InGaAs2 in #156, 1/1 SL
functional: DFT-PBEsol
Θ_D (elastic): 269.9 K